DFT results

At the HISS level, TiYGe [P4/nmm] shows an electronic density of states near the Fermi level (within about 0.2 eV) of 0.702 states/eV per atom.